DFT results

compound; symmetry; case; functional; remark; result
m-HfO2; -; S incorporated on the O sublattice, O site with 3 Hf ligands, mean bond length 2.08 Å, net spin moment 0 μB when the charge is 0 and 1 μB when it is -1; HSE06 + one-dimensional multiphonon theory; "from an extrapolated curve; near or past the s-wave limit, so it only shows fast capture; such values missed their lab check badly, and real capture can be far faster"; "σn (direct multiphonon, 300 K, q = 0) 2.7e-15 cm²; σn (direct multiphonon, 150 K, q = 0) 8.5e-16 cm²; σn (direct multiphonon, 450 K, q = 0) 5.2e-15 cm²; electron trapping coefficient at 300 K via direct multiphonon emission, trap charge state 0 prior to capture 2.6e-08 cm³/s; activation energy of the electron capture cross-section near 300 K, charge state 0 0.05 eV"
PtAl2; Fm-3m; fluorite lattice, pulled along [111], free to deform laterally and in shear; r2SCAN meta-GGA; -; "transverse strain perpendicular to the loading direction and to [1-10] at 1% tensile strain -0.3 %; transverse strain perpendicular to the loading direction and to [1-10] at 2.5% tensile strain -0.9 %; transverse strain perpendicular to the loading direction and to [1-10] at 5% tensile strain -1.7 %; transverse strain perpendicular to the loading direction and to [1-10] at 7.5% tensile strain -2.5 %; transverse strain perpendicular to the loading direction and to [1-10] at 10% tensile strain -3.4 %; transverse strain perpendicular to the loading direction and to [1-10] at 12.5% tensile strain -4.3 %"
a-In–Ga–Zn–O with cation ratio In:Ga:Zn = 4:1:1; -; "O atom (bonded to 3 In; 3.77 Å from the defect) at interstitial H (charge -1; as H on metal; nearest metals In at 1.9 Å, In at 2.1 Å, In at 2.9 Å, In at 3.0 Å and Zn at 3.4 Å)"; r2SCAN meta-GGA; "such values missed their lab check; a learned potential made the glass; usually not the lowest form at this charge"; "¹⁷O NMR quadrupolar coupling parameter C_Q 3.84 MHz; EFG tensor asymmetry 0.59"
Σ53 (720)[001] symmetric tilt grain boundary in fcc Ir; -; -; GGA-PBEsol; the same calculation in r2SCAN missed its lab check; grain boundary energy 2.160 J/m^2
Rh(111)/Si-terminated 3C-SiC(111) coincidence interface containing Cl; -; most energetically favourable site, 1 impurity atom per 0.75 nm², cell matching 4:3, misorientation 30°, strain on SiC 0.7%/0.7%; r2SCAN meta-GGA; an idealized interface, with no sites tried inside the SiC; "shortest Cl–Si interatomic distance involving the solute 2.16 Å; shortest Cl–Rh interatomic distance involving the solute 2.35 Å; atoms-in-molecules (AIM) charge of the Cl solute atom -0.68 e; magnetic moment of the Cl solute (Hirshfeld) 0.00 Bohr magnetons; V_Vor(Cl solute) 15.3 Å3"
gas-phase dissociative electron attachment e⁻ + ZnEt(nBu) → ZnEt + nBu⁻; -; -; r2SCAN-D4//ωB97X-D3(BJ); not checked against measurements; Eth (thermochemical, 0 K) 2.82 eV
gas-phase ion-pair formation e⁻ + MoMeCl3 → MoMeCl2⁺ + Cl⁻ + e⁻; -; -; r2SCAN-D4//ωB97X-D3(BJ); not checked against measurements; Eth (thermochemical, 0 K) 8.59 eV
Mg5Tl2; Ibam; r²SCAN geometry, c < a < b setting; LAK; -; "Sharvin conductance per unit area through the (001) plane 0.468 ×10¹⁵ S/m²; Sharvin conductance per unit area through the (100) plane 0.440 ×10¹⁵ S/m²; Sharvin conductance per unit area through the (010) plane 0.476 ×10¹⁵ S/m²; Sharvin conductance per unit area through the (110) plane 0.465 ×10¹⁵ S/m²; Sharvin conductance per unit area through the (101) plane 0.474 ×10¹⁵ S/m²; Sharvin conductance per unit area through the (011) plane 0.469 ×10¹⁵ S/m²"
cyclo[CH(SiI)CHCHCHCH] adsorbed on Si-terminated tetragonal WSi2(112); -; -; optB88-vdW//rev-vdW-DF2; the same calculation in rev-vdW-DF2 missed its lab check; formation energy relative to HI(g), SiH4(g), CH4(g) and H2(g) 3.16 eV
exchange reaction RhCl(PF3)2(g) + SiH2Cl2(g) → RhH(PF3)2(g) + SiHCl3(g); -; -; transition-state theory with Eckart tunneling on PBE0-D3(BJ)//ωB97X-D3(BJ); "not checked against measurements; overstated, as the saddle lies below the reactants"; "log10 of the high-pressure-limit rate constant (cm³ molecule⁻¹ s⁻¹) at 100 °C -10.0; log10 of the high-pressure-limit rate constant (cm³ molecule⁻¹ s⁻¹) at 200 °C -10.3; log10 of the high-pressure-limit rate constant (cm³ molecule⁻¹ s⁻¹) at 300 °C -11.1; log10 of the high-pressure-limit rate constant (cm³ molecule⁻¹ s⁻¹) at 400 °C -11.8"
bond cleavage in CH3C(CH3)NC* yielding CH3C(CH2)NC* and H* on the Ni/Si-terminated (111) facet of NiSi decorated with Si adatoms at 13.0 nm⁻²; -; slab area 1.16 × 10⁻¹⁴ cm² per cell; harmonic transition-state theory on rev-vdW-DF2; "this method missed its lab check on clean surfaces' barriers; the surface itself rearranges"; log₁₀(k_−1/s⁻¹), reverse step, per site with θ = 1 for each reacting adsorbate, T = 300 °C 4.5
GaN; P63mc; Si_N at the (10-10) IDB* inversion domain boundary, q = -1; HSE06 on r2SCAN geometries; not checked against measurements; "segregation energy at the site closest to the fault plane (negative = bound) 0.280 eV; ΔE_seg (most favorable site near the fault, negative = segregation favored) -0.013 eV"
InGaZnO4 (amorphous); -; "Ga atom (bonded to 4 O; 2.39 Å from the defect) at interstitial H (charge -1; as a hydroxyl; nearest metals Zn at 2.3 Å, Ga at 2.4 Å, Zn at 2.6 Å, Ga at 2.7 Å and Zn at 2.7 Å)"; HSE06 on r2SCAN geometries; "such values missed their lab check; a learned potential made the glass; the structure isn't a minimum in HSE06; it may ionize in a larger cell; metals trap two of the electrons, and in HSE06 such forms are almost never as stable as charge +1; includes a lasting rearrangement of the glass"; ⁷¹Ga C_Q 26.7 MHz
a-In–Ga–Zn–O with cation ratio In:Ga:Zn = 5:1:3; -; "O atom (bonded to 3 In and 1 Zn; 3.86 Å from the defect) at interstitial H (charge -1; as H on metal; nearest metals In at 1.9 Å, In at 2.1 Å, Ga at 2.2 Å, Zn at 3.0 Å and Zn at 3.1 Å)"; r2SCAN meta-GGA; "such values missed their lab check; a learned potential made the glass; usually not the lowest form at this charge"; "¹⁷O NMR quadrupolar coupling parameter C_Q -2.69 MHz; EFG tensor asymmetry 0.41"
Ti2N; P42/mnm; Mn diffusing by the vacancy mechanism, occupying the Ti lattice site, associated with a missing Ti atom; PBEsol on r2SCAN geometries; the same calculation in r2SCAN missed its lab check; activation energy for diffusion with a frozen-in vacancy concentration 1.97 eV
pristine W(110); -; "tricarbonyl(trimethylenemethane)ruthenium adsorbed on a full inhibitor layer of butanethiol (bound by BuSH → C4H9* + S* + ½ H2; 2.7 per nm²), less one molecule per cell,, at a gas pressure of 10 Pa, in a 1.48 nm² simulation cell"; transition-state theory on r2SCAN+rVV10; "not checked against measurements; the inhibitors move aside, over an unknown barrier; with estimated vibrations"; common logarithm of the fraction of sites occupied by the intact molecule at equilibrium at 250 °C, disregarding reactions 0.0